Computed values

At the harmonic transition-state theory on optB88-vdW//rev-vdW-DF2 level, the elementary step Mo(CH2CHCH2)4* → Mo(CH2CHCH2)3(CH2CHCH)* + H* on NH-covered Mo(110) with 9.1 preadsorbed NH per nm² (slab cell with a surface area of 1.75 nm²) (remark: the same calculation in rev-vdW-DF2 missed its lab check on clean surfaces' barriers; the layer rearranges into a higher form than its reference, and a lower one may exist; the layer has a lower arrangement that the search missed; a lower path may have been missed; may be too fast, as any rise to the separated fragments isn't counted) shows a log10 k_fwd (s⁻¹) at 200 °C of 4.2, a log10 k_fwd (s⁻¹) at 300 °C of 5.8 and a log10 k_fwd (s⁻¹) at 400 °C of 7.0.